Computed values

- orthorhombic Ag2Rh2Pt5 (Imm2): PET-OMAD-S (machine-learned potential) Voigt–Reuss–Hill shear modulus 72.68 GPa, E_VRH 197.2 GPa, frequency of the highest optical mode at Γ in the computed cell 204.2 cm^-1, Rh4Pt5–Ag4Pt5 mixing energy (I4/mmm endmembers as reference) 75.26 meV per atom, Poisson's ratio from the Hill-averaged bulk and shear moduli 0.357, polycrystalline longitudinal sound velocity 4.348 km s⁻¹
- Nb6Mn7 (R-3m), (10-11) surface, 12.4 Å film: DFT-PBEsol DOS near E_F (about ±0.2 eV) 1.363 states/eV per atom, spin polarization near the Fermi level 3.54 %, highest spin magnetic moment among all atomic sites 3.188 μB
- IrO2 (P42/mnm), (100) surface, 6.7 Å film: MACE-MPA-0 (machine-learned potential) γ_surf 1.70 J m⁻²
- tetragonal La2Rh4AlGe3 (P-4m2), neutral rhodium monovacancy (site 1 of 3), supercell size: 30 atoms, reference: pure elements: DFT-HSE06 (remark: doubtful: it includes the strain energy of another functional's geometry) formation enthalpy 2.33 eV
- monoclinic Li2CuRhO4 (P2/m): r²SCAN+D3(BJ) DOS near E_F (about ±0.4 eV) 0.344 states/eV per atom, spin polarization near the Fermi level -7.21 %, highest spin magnetic moment among all atomic sites 0.431 μB
- BaIn2Po4 (I422): PET-MAD-S 1.6 (machine-learned potential) Voigt–Reuss–Hill shear modulus 10.69 GPa, E_VRH 27.45 GPa, second-order elastic constant C11 30.16 GPa, second-order elastic constant C12 14.40 GPa, second-order elastic constant C13 15.40 GPa, second-order elastic constant C33 41.99 GPa
- hexagonal Fr3OI (P63/mmc): DFT-PBEsol ΔH_f -1.31 eV per atom
- tetragonal In2Ga3As3Sb2 (I-4m2), neutral gallium monovacancy (next to 4 Sb), supercell size: 30 atoms, reference: pure elements: WC (remark: doubtful: it includes the strain energy of another functional's geometry) formation enthalpy 2.16 eV